- 4H-SiC, arsenic substitutional on silicon paired with a vacant silicon site, 4H polytype, charge -2, spin 1/2, on the quasi-cubic site of Si and the quasi-cubic site of Si, about C1 symmetry, nucleus: C with 4 Si at 1.88 to 1.90 Å, 2.91 Å from the atom with the most spin: PBEsol on HSE06 geometries ¹³C isotropic hyperfine parameter a_iso 11.7 MHz, anisotropic ¹³C HFC A_aniso (A∥ = A_iso + 2A_aniso) 5.94 MHz, net spin within the atom's Voronoi cell 0.052 electrons